With hybrid DFT (HSE06), we obtain for CsLiSi2 (Fd-3m) a calculated direct gap Eg^dir of 1.17 eV.